Within RPBE, eta-Ti₄Ni₂O is found to have a μ_spin(Ti) of 0.18 μ_B and a μ_spin(Ni) of 0.09 μ_B.

Within vdW-DF3-opt2, CdI2-type TiCl₂ [#164] is found to have a μ_spin(Ti) of 0.00 μ_B.